Simulation summary

triclinic Hf₃V₄O₁₆ in P-1, #2, no spin; r2SCAN+U; formation energy per atom -2.88 eV atom⁻¹
monoclinic Ga₄Hf₃Ge₂O₁₆ in C2/m, #12; r2SCAN; formation energy per atom -2.59 eV atom⁻¹
AlB2-type ScB₂; r2SCAN; formation energy per atom -0.91 eV atom⁻¹; vs experiment: formation enthalpy = -307 kJ/mol (AlB2 type, solution calorimetry)
α-As2Te3 in C2/m, carriers: holes, per-atom: 0.1; r2SCAN; r2SCAN T_c for p-type doping of 0.1 holes per atom 2.9 K; r2SCAN superconducting transition temperature from anisotropic theory with 0.1 holes per atom 3.0 K; λ (r2SCAN, 0.1 holes/atom) 0.76; r2SCAN ω_ln for hole doping of 0.1 per atom 6.3 meV
Ba4Sr4PbFe4Hf2O16Br6 in P-4m2; r2SCAN+U; formation energy per atom -2.66 eV atom⁻¹
cubic Nb₁₂Ge₃Sb(111) in Fm-3, #202; r2SCAN; vacuum work function 3.81 eV
CaFeSn(PO4)3 in R3c; Boltzmann equation in the hybrid HSE06 (remark: without scattering by spins); ratio of maximum to minimum directional lattice thermal conductivity at 300 K from the Boltzmann transport equation with HSE06 1.18; HSE06 lattice thermal conductivity along the least conductive direction at 300 K 2.20 W/mK; orientationally averaged κ_ph at T = 300 K from the BTE with HSE06 force constants 2.43 W/mK
perovskite LaNiO₃ in R-3c, #167; PBEsol (remark: the magnetic order is undecided); net magnetic moment μ 0.03 Bohr magnetons per atom